DFT results

crystal & case & method & remark & result \\
\hline
Li–Nb pair (neutral atoms, isolated) & collision: head-on, energy: CM frame, electronic state: lowest found & scalar-relativistic ωB97M-V & not checked against measurements & minimum internuclear distance at a collision energy of 1 eV 1.785 Å; minimum internuclear distance at a collision energy of 3 eV 1.561 Å; minimum internuclear distance at a collision energy of 10 eV 1.225 Å; minimum internuclear distance at a collision energy of 30 eV 0.979 Å; minimum internuclear distance at a collision energy of 100 eV 0.712 Å; minimum internuclear distance at a collision energy of 300 eV 0.500 Å \\
Rb–Nb pair (neutral atoms, isolated) & collision: head-on, energy: CM frame, electronic state: lowest found & scalar-relativistic PBE0 & not checked against measurements & minimum internuclear distance at a collision energy of 1 eV 2.280 Å; minimum internuclear distance at a collision energy of 3 eV 2.040 Å; minimum internuclear distance at a collision energy of 10 eV 1.746 Å; minimum internuclear distance at a collision energy of 30 eV 1.473 Å; minimum internuclear distance at a collision energy of 100 eV 1.171 Å; minimum internuclear distance at a collision energy of 300 eV 0.905 Å \\
isolated system of two neutral molybdenum atoms & collision: head-on, energy: CM frame, electronic state: lowest found & scalar-relativistic CCSD(T) & not checked against measurements; less sure, as one determinant describes the pair poorly & minimum internuclear distance at a collision energy of 1 eV 1.605 Å; minimum internuclear distance at a collision energy of 3 eV 1.559 Å; minimum internuclear distance at a collision energy of 10 eV 1.462 Å; minimum internuclear distance at a collision energy of 30 eV 1.315 Å; minimum internuclear distance at a collision energy of 100 eV 1.108 Å; minimum internuclear distance at a collision energy of 300 eV 0.902 Å \\
P–Ag pair (neutral atoms, isolated) & collision: head-on, energy: CM frame, electronic state: lowest found & scalar-relativistic r2SCAN & not checked against measurements & minimum internuclear distance at a collision energy of 1000 eV 0.546 Å; minimum internuclear distance at a collision energy of 3000 eV 0.3722 Å \\
Tc–Cs pair (neutral atoms, isolated) & collision: head-on, energy: CM frame, electronic state: lowest found & scalar-relativistic r2SCAN & not checked against measurements & minimum internuclear distance at a collision energy of 300 eV 0.978 Å; minimum internuclear distance at a collision energy of 1000 eV 0.716 Å; minimum internuclear distance at a collision energy of 3000 eV 0.515 Å \\
Kr–Rb pair (neutral atoms, isolated) & collision: head-on, energy: CM frame, electronic state: lowest found & scalar-relativistic Hartree-Fock & not checked against measurements & minimum internuclear distance at a collision energy of 1000 eV 0.628 Å; minimum internuclear distance at a collision energy of 3000 eV 0.4433 Å \\
Ti–Mn pair (neutral atoms, isolated) & collision: head-on, energy: CM frame, electronic state: lowest found & scalar-relativistic ωB97M-V & not checked against measurements & minimum internuclear distance at a collision energy of 1 eV 1.717 Å; minimum internuclear distance at a collision energy of 3 eV 1.468 Å; minimum internuclear distance at a collision energy of 10 eV 1.266 Å; minimum internuclear distance at a collision energy of 30 eV 1.092 Å; minimum internuclear distance at a collision energy of 100 eV 0.877 Å; minimum internuclear distance at a collision energy of 300 eV 0.689 Å \\
Lu–Bi pair (neutral atoms, isolated) & collision: head-on, energy: CM frame, electronic state: lowest found & scalar-relativistic r2SCAN & not checked against measurements; lacks spin-orbit coupling, which matters here & minimum internuclear distance at a collision energy of 1 eV 2.146 Å; minimum internuclear distance at a collision energy of 3 eV 2.045 Å; minimum internuclear distance at a collision energy of 10 eV 1.843 Å; minimum internuclear distance at a collision energy of 30 eV 1.591 Å; minimum internuclear distance at a collision energy of 100 eV 1.291 Å \\
an isolated pair of neutral Pd and Xe atoms & lowest electronic state found, head-on collision, by centre-of-mass energy & scalar-relativistic Hartree-Fock & not checked against measurements & minimum internuclear distance at a collision energy of 1 eV 2.308 Å; minimum internuclear distance at a collision energy of 3 eV 2.058 Å; minimum internuclear distance at a collision energy of 10 eV 1.781 Å; minimum internuclear distance at a collision energy of 30 eV 1.520 Å; minimum internuclear distance at a collision energy of 100 eV 1.237 Å; minimum internuclear distance at a collision energy of 300 eV 0.992 Å \\
Xe–Hf pair (neutral atoms, isolated) & collision: head-on, energy: CM frame, electronic state: lowest found & scalar-relativistic Hartree-Fock & not checked against measurements & minimum internuclear distance at a collision energy of 300 eV 1.013 Å; minimum internuclear distance at a collision energy of 1000 eV 0.749 Å; minimum internuclear distance at a collision energy of 3000 eV 0.551 Å \\
V–Hg pair (neutral atoms, isolated) & collision: head-on, energy: CM frame, electronic state: lowest found & scalar-relativistic Hartree-Fock & not checked against measurements & minimum internuclear distance at a collision energy of 1 eV 2.555 Å; minimum internuclear distance at a collision energy of 3 eV 2.155 Å; minimum internuclear distance at a collision energy of 10 eV 1.784 Å; minimum internuclear distance at a collision energy of 30 eV 1.462 Å; minimum internuclear distance at a collision energy of 100 eV 1.134 Å; minimum internuclear distance at a collision energy of 300 eV 0.880 Å \\
H–Cr pair (neutral atoms, isolated) & collision: head-on, energy: CM frame, electronic state: lowest found & scalar-relativistic Hartree-Fock & not checked against measurements & minimum internuclear distance at a collision energy of 1000 eV 0.1476 Å; minimum internuclear distance at a collision energy of 3000 eV 0.0716 Å \\
Si–Ru pair (neutral atoms, isolated) & collision: head-on, energy: CM frame, electronic state: lowest found & scalar-relativistic PBE0 & not checked against measurements & minimum internuclear distance at a collision energy of 1000 eV 0.524 Å; minimum internuclear distance at a collision energy of 3000 eV 0.3548 Å \\
Co–Br pair (neutral atoms, isolated) & collision: head-on, energy: CM frame, electronic state: lowest found & scalar-relativistic ωB97M-V & not checked against measurements & minimum internuclear distance at a collision energy of 1000 eV 0.570 Å; minimum internuclear distance at a collision energy of 3000 eV 0.3961 Å \\
Xe–Ir pair (neutral atoms, isolated) & collision: head-on, energy: CM frame, electronic state: lowest found & scalar-relativistic ωB97M-V & not checked against measurements; lacks spin-orbit coupling, which matters here & minimum internuclear distance at a collision energy of 1 eV 2.193 Å; minimum internuclear distance at a collision energy of 3 eV 2.025 Å; minimum internuclear distance at a collision energy of 10 eV 1.800 Å; minimum internuclear distance at a collision energy of 30 eV 1.555 Å; minimum internuclear distance at a collision energy of 100 eV 1.278 Å \\
Ga–Ag pair (neutral atoms, isolated) & collision: head-on, energy: CM frame, electronic state: lowest found & scalar-relativistic Hartree-Fock & not checked against measurements & minimum internuclear distance at a collision energy of 1000 eV 0.625 Å; minimum internuclear distance at a collision energy of 3000 eV 0.4531 Å \\
Mn–Re pair (neutral atoms, isolated) & collision: head-on, energy: CM frame, electronic state: lowest found & scalar-relativistic r2SCAN & not checked against measurements & minimum internuclear distance at a collision energy of 300 eV 0.842 Å; minimum internuclear distance at a collision energy of 1000 eV 0.637 Å; minimum internuclear distance at a collision energy of 3000 eV 0.4608 Å \\
Fe–Ta pair (neutral atoms, isolated) & collision: head-on, energy: CM frame, electronic state: lowest found & scalar-relativistic MP2 & not checked against measurements; lacks spin-orbit coupling, which matters here & minimum internuclear distance at a collision energy of 100 eV 1.026 Å \\
Si–Nb pair (neutral atoms, isolated) & collision: head-on, energy: CM frame, electronic state: lowest found & scalar-relativistic PBE0 & not checked against measurements & minimum internuclear distance at a collision energy of 1000 eV 0.518 Å; minimum internuclear distance at a collision energy of 3000 eV 0.3457 Å \\
Rb–Te pair (neutral atoms, isolated) & collision: head-on, energy: CM frame, electronic state: lowest found & scalar-relativistic r2SCAN & not checked against measurements & minimum internuclear distance at a collision energy of 1 eV 2.281 Å; minimum internuclear distance at a collision energy of 3 eV 2.139 Å; minimum internuclear distance at a collision energy of 10 eV 1.874 Å; minimum internuclear distance at a collision energy of 30 eV 1.571 Å; minimum internuclear distance at a collision energy of 100 eV 1.239 Å; minimum internuclear distance at a collision energy of 300 eV 0.951 Å \\
an isolated pair of neutral H and F atoms & lowest electronic state found, head-on collision, by centre-of-mass energy & scalar-relativistic CCSD(T) & not checked against measurements & minimum internuclear distance at a collision energy of 1 eV 0.608 Å; minimum internuclear distance at a collision energy of 3 eV 0.582 Å; minimum internuclear distance at a collision energy of 10 eV 0.519 Å; minimum internuclear distance at a collision energy of 30 eV 0.4233 Å; minimum internuclear distance at a collision energy of 100 eV 0.2944 Å; minimum internuclear distance at a collision energy of 300 eV 0.1784 Å \\
Co–Hg pair (neutral atoms, isolated) & collision: head-on, energy: CM frame, electronic state: lowest found & scalar-relativistic r2SCAN & not checked against measurements; r2SCAN's free Co atom has a configuration that isn't the lowest in CCSD(T) & minimum internuclear distance at a collision energy of 1 eV 2.036 Å; minimum internuclear distance at a collision energy of 3 eV 1.885 Å; minimum internuclear distance at a collision energy of 10 eV 1.657 Å; minimum internuclear distance at a collision energy of 30 eV 1.411 Å; minimum internuclear distance at a collision energy of 100 eV 1.127 Å \\
K–Tc pair (neutral atoms, isolated) & collision: head-on, energy: CM frame, electronic state: lowest found & scalar-relativistic ωB97M-V & not checked against measurements & minimum internuclear distance at a collision energy of 1 eV 2.159 Å; minimum internuclear distance at a collision energy of 3 eV 1.866 Å; minimum internuclear distance at a collision energy of 10 eV 1.587 Å; minimum internuclear distance at a collision energy of 30 eV 1.332 Å; minimum internuclear distance at a collision energy of 100 eV 1.039 Å; minimum internuclear distance at a collision energy of 300 eV 0.806 Å \\
an isolated pair of neutral Fe and Zr atoms & lowest electronic state found, head-on collision, by centre-of-mass energy & scalar-relativistic r2SCAN & not checked against measurements & minimum internuclear distance at a collision energy of 300 eV 0.794 Å; minimum internuclear distance at a collision energy of 1000 eV 0.590 Å; minimum internuclear distance at a collision energy of 3000 eV 0.410 Å \\